Computed values

Task: estimate the r2SCAN result for copper on the silicon site in zinc-blende silicon carbide (neutral charge state, spin magnetic moment 3 μ_B).
Answer: onsite force constant Φ_ii of the copper atom along any direction 10.5 eV/Å²